{"formula": "ordered WZrS2.5Se1.5", "sg": "P3m1", "xc": "PBE+D3(BJ)", "formation energy [eV per atom]": -1.03}
{"formula": "CoMoSi4", "sg": "Cmme", "xc": "LDA", "remark": "doubtful: it includes the strain energy of another functional's geometry", "formation energy [eV per atom]": -0.32}
{"formula": "GeSi2C3", "sg": "P3m1", "xc": "PET-OMat-S (machine-learned potential)", "formation energy [eV per atom]": -0.04}
{"formula": "InB5N2Sb4", "sg": "P3m1", "xc": "MS2", "remark": "doubtful: it includes the strain energy of another functional's geometry", "formation energy [eV per atom]": 0.48}
{"formula": "SnMoCl4", "sg": "P2/m", "xc": "MACE-MPA-0 (machine-learned potential)", "remark": "doubtful: it includes the strain energy of another functional's geometry", "formation energy [eV per atom]": -0.75}
{"formula": "Cd6S2Se3Te", "sg": "P3m1", "xc": "GGA-PBEsol", "formation energy [eV per atom]": -0.53}
{"formula": "HfZrMo2N4", "sg": "C2", "xc": "revPBE", "remark": "doubtful: it includes the strain energy of another functional's geometry", "formation energy [eV per atom]": -0.80}
{"formula": "Ta2NbN3", "sg": "P-6m2", "xc": "PW91", "remark": "doubtful: it includes the strain energy of another functional's geometry", "formation energy [eV per atom]": -1.00}
{"formula": "TiRuO3", "sg": "R3c", "xc": "LAK", "remark": "doubtful: it includes the strain energy of another functional's geometry", "formation energy [eV per atom]": -2.36}
{"formula": "ScSbTe3", "sg": "R3m", "xc": "PBE+D3(BJ)", "formation energy [eV per atom]": -0.66}
{"formula": "Th3Al2", "sg": "P4/mbm", "xc": "r2SCAN+SOC", "formation energy [eV per atom]": -0.28}
{"formula": "Hf4SSe5Te2", "sg": "P3m1", "xc": "PBE+D3(BJ)", "formation energy [eV per atom]": -1.24}